DFT results

We ran r²SCAN on scheelite lutetium orthovanadate (under +4.5% shear between [100] and [001]) and found that its energy relative to the unstrained cell is 4.442 meV/atom and its shear stress is 2.782 GPa. When In4N2PAs in I-4 (+3% (001) biaxial strain) is calculated with optB88-vdW, the energy relative to the unstrained cell is 9.692 meV/atom and the mean in-plane stress, positive in tension is 2.402 GPa. We ran GGA-PBEsol on Sr3SSe2 in P-3m1 (+0.5% uniaxial strain along [1-100]) and found that its energy relative to the unstrained cell is 0.149 meV/atom and its uniaxial stress, positive in tension is 0.334 GPa. We ran PET-OMAD-S (machine-learned potential) on the cesium yttrium tin chloride CsYSnCl6 in P312 (-2.25% (0001) biaxial strain) and found that its energy relative to the unstrained cell is 2.900 meV/atom and its mean in-plane stress, positive in tension is -0.549 GPa. When the titanium platinum silicide TiPtSi in F-43m (+3% (110) biaxial strain) is calculated with DFT-LDA, the energy relative to the unstrained cell is 26.08 meV/atom and the mean in-plane stress, positive in tension is 8.443 GPa. When the La-Ir-Ni compound La2Ir2Ni in Immm ((001)-plane biaxial strain: +4.5%, cell clamped out of plane) is calculated with PET-OMat-S (machine-learned potential), the energy relative to the unstrained cell is 59.95 meV/atom and the mean in-plane stress, positive in tension is 8.912 GPa. We ran SevenNet-l3i5 (machine-learned potential) on the scandium palladium copper germanide ScPdCuGe2 in I-4m2 ((001)-plane biaxial strain: -3.6%, cell clamped out of plane) and found that its energy relative to the unstrained cell is 33.27 meV/atom and its mean in-plane stress, positive in tension is -9.773 GPa. When kesterite-type ZnCu2GeTe4 (uniaxially strained by -1% along [100]) is calculated with r2SCAN+D3(BJ)-ATM, the energy relative to the unstrained cell is 0.399 meV/atom and the uniaxial stress, positive in tension is -0.471 GPa. We ran r2SCAN+rVV10 on PtNiCuAl3 in P3m1 (+1.2% uniaxial strain along [1-100]) (remark: doubtful) and found that its energy relative to the unstrained cell is 0.509 meV/atom. When In5NP2As2 in R3m ((0001)-plane biaxial strain: -2.4%, cell clamped out of plane) is calculated with GFN1-xTB (tight binding), the energy relative to the unstrained cell is 12.74 meV/atom and the mean in-plane stress, positive in tension is -3.545 GPa. We ran PET-MAD-S 1.6 (machine-learned potential) on aluminum tetraoxycarbide in Cmc2_1 (uniaxially strained by +1% along [010]) and found that its energy relative to the unstrained cell is 0.478 meV/atom and its uniaxial stress, positive in tension is 1.256 GPa. When orthorhombic strontium zirconate in Pnma (under +4.5% shear between [010] and [100]) is calculated with PET-MAD-S 1.6 (machine-learned potential), the energy relative to the unstrained cell is 7.985 meV/atom and the shear stress is 4.085 GPa. When the zirconium platinum sulfide Zr2PtS6 in P-3m1 (uniaxially strained by +2% along [1-100]) is calculated with DFT-LDA, the energy relative to the unstrained cell is 3.642 meV/atom and the uniaxial stress, positive in tension is 2.965 GPa. When the lanthanum cobalt nickel arsenide LaCoNiAs2 in I-4m2 (uniaxially strained by -3% along [001]) is calculated with MACE-MPA-0 (machine-learned potential), the energy relative to the unstrained cell is 3.599 meV/atom and the uniaxial stress, positive in tension is -2.478 GPa. When SnSi2Ge3 in P3m1 (-0.5% biaxial strain in the (0001) plane) is calculated with GFN1-xTB (tight binding), the energy relative to the unstrained cell is 0.579 meV/atom and the mean in-plane stress, positive in tension is -0.699 GPa. We ran GGA-PBEsol on MgBe2ZnS4 in P-42m (+1% biaxial strain in the (001) plane) and found that its energy relative to the unstrained cell is 1.135 meV/atom and its mean in-plane stress, positive in tension is 1.038 GPa. When AlB4N5 in R3m (-1% (0001) biaxial strain) is calculated with r²SCAN, the energy relative to the unstrained cell is 3.887 meV/atom and the mean in-plane stress, positive in tension is -8.695 GPa. We ran GGA-PBEsol on the sodium copper silver chloride Na2CuAg3Cl6 in C2 (-3.6% (100) biaxial strain) and found that its energy relative to the unstrained cell is 4.630 meV/atom and its mean in-plane stress, positive in tension is -0.688 GPa. We ran DFT-LDA on ordered CdS0.75Te0.25 in Cm (ε = -1.5% along [100], all other strain components zero) and found that its energy relative to the unstrained cell is 1.560 meV/atom and its uniaxial stress, positive in tension is -1.262 GPa. We ran OFR2 on TiSiC2 in P3m1 (uniaxially strained by -3% along [0001]) and found that its energy relative to the unstrained cell is 5.059 meV/atom and its uniaxial stress, positive in tension is -4.064 GPa. We ran DFT-LDA on the beryllium zinc telluride BeZn3Te4 in P-4m2 (-2.4% (100) biaxial strain) and found that its energy relative to the unstrained cell is 10.90 meV/atom and its mean in-plane stress, positive in tension is -2.787 GPa. We ran r²SCAN on Ba4PI4Br in C2/m (-0.8% biaxial strain in the (100) plane) and found that its energy relative to the unstrained cell is 0.798 meV/atom and its mean in-plane stress, positive in tension is -0.349 GPa. When ScBiO3 in Cc (+3% biaxial strain in the (001) plane) is calculated with r²SCAN, the energy relative to the unstrained cell is 12.14 meV/atom and the mean in-plane stress, positive in tension is 4.552 GPa. When Ti2Ge5C7 in R3m (+2.4% biaxial strain in the (0001) plane, other dimensions held) is calculated with r²SCAN, the energy relative to the unstrained cell is 19.17 meV/atom and the mean in-plane stress, positive in tension is 9.828 GPa.